Calculated properties

BaCaIn2Al2Te8 [P422]; PBEsol; computed bandgap energy: 0.63 eV
ordered CuIn<sub>0.5</sub>Al<sub>0.5</sub>Se<sub>0.5</sub>S<sub>1.5</sub> [P1, triclinic]; LDA; computed bandgap energy: 0.57 eV
RuO2 [P42/mnm], +0.5% uniaxial strain along [100]; HSE06; computed bandgap energy: 0.00 eV; vs lab value: unstrained RuO2 (rutile, P42/mnm): band gap 0 eV (metallic, no gap)
Ag<sub>4</sub>CuAu<sub>3</sub>Bi<sub>4</sub> [I-42m, tetragonal]; r²SCAN; computed bandgap energy: 0.00 eV
AlIn<sub>2</sub>As<sub>3</sub> [P6<sub>3</sub>22, hexagonal]; HSE06; computed bandgap energy: 0.00 eV
Ba2NF [R-3m], at 4 GPa; HSE06; computed bandgap energy: 1.75 eV
AsTaO<sub>4</sub> [I4<sub>1</sub>/a, tetragonal]; HSE06; computed bandgap energy: 3.15 eV
La2Rh4ZnGe3 [P-4m2]; optB88-vdW; computed bandgap energy: 0.00 eV